Within r2SCAN+rVV10, amorphous Al–La–O (35.6 at.% Al, 4.4 at.% La and 60 at.% O) (remark: a learned potential made the glass) is found to have a mass density of 3.681 g/cm³, a tensile modulus of 142 GPa, an average number of nearest neighbors per cation of 4.84, an average bond distance of 1.925 Å and an E_form of -3.29 eV per atom.
amorphous In–Sn–Ge–O (24.7 at.% In, 9 at.% Sn, 3.7 at.% Ge and 62.5 at.% O) was studied in r2SCAN with HSE06's shift (remark: a learned potential made the glass), where its RI at 633 nm equals 2.088.
Within r2SCAN with HSE06's shift, amorphous Al–Si–Ti–O (23 at.% Al, 7.8 at.% Si, 6.3 at.% Ti and 62.8 at.% O) (remark: a learned potential made the glass) is found to have a calculated Tauc band gap of 4.39 eV and a RI at 633 nm of 1.765.
amorphous InGeSe (atomic ratio In:Ge:Se = 20:25:55) was studied in DFT (r2SCAN) (remark: a learned potential made the glass), where its static relative permittivity εr equals 18.6.
Within DFT (r2SCAN), amorphous Zr–Nb–Hf–O (19.9 at.% Zr, 7.7 at.% Nb, 4.5 at.% Hf and 67.9 at.% O) (remark: a learned potential made the glass) is found to have a static relative permittivity εr of 23.2.
Within DFT (r2SCAN), amorphous Si–Mg–O–N (28.3 at.% Si, 12.1 at.% Mg, 41.1 at.% O and 18.5 at.% N) (remark: a learned potential made the glass) is found to have a static relative permittivity εr of 7.76.
Within hybrid DFT (HSE06), amorphous AsSbSe (atomic ratio As:Sb:Se = 24:6:70) (remark: a learned potential made the glass) is found to have a calculated energy gap excluding band tails of 2.07 eV.
amorphous Ge28As18Se54 was studied in r2SCAN+D3 (remark: a learned potential made the glass), where its calculated energy gap excluding band tails equals 1.57 eV.